DFT results

1. a-Si3N4 slab terminated by NH2 (4.3 nm⁻²) and NH (4.3 nm⁻²), reaction [C6H5O]* + MoO2Cl2 → Cl* + [C6H5O]MoO2Cl at a full inhibitor layer of phenol (bound by phenol → C6H5O* + H*; 1.7 per nm²), less one molecule per cell,, in-plane cell area 1.16 nm², pressure of the gas 10 Pa: transition-state theory on HSE06-D3(BJ)//r2SCAN+rVV10 (remark: not checked against measurements; its edge-sharing tetrahedra may be unusually reactive; one patch of a glass that a learned potential made; the slab has a lower form; with estimated vibrations) log10 of the rate constant of the reaction from the adsorbed state in s⁻¹ (400 °C) -3.4
2. the reaction AlH3I* + Cu* → AlH2I* + CuH* on Al-terminated θ-CuAl2(001): rev-vdW-DF2 Al-H distance in the transition state (breaking bond) 1.98 Å, H-Cu distance in the transition state (forming bond) 2.07 Å, magnitude of the transition state's imaginary frequency (rigid slab) 105 cm-1, net Bader charge on the adsorbate in the transition state -1.86 e, zero-point correction to the forward barrier -0.08 eV